First-principles data

PBEsol run on tetragonal Bi2O2Se [I4/mmm], shear strain of +3% between the [001] and [110] directions finished: strain energy per atom = 0.995 meV per atom, τ_shear = 0.600 GPa
SevenNet-l3i5 (machine-learned potential) run on KSr2O6I [R-3], -1.5% biaxial strain in the (11-20) plane finished: strain energy per atom = 2.010 meV per atom, average in-plane normal stress (+ tensile, − compressive) = -1.346 GPa